Task: estimate the GGA-PBEsol result for the tungsten molybdenum nitride WMoN (R3m, No. 160).
Answer: mass per unit volume 13.75 g cm⁻³, avg. NN distance r_NN 2.138 Å, cell parameter a 2.873 Å, c lattice constant 14.90 Å and avg. NN distance at the W site (3 neighbors) 2.138 Å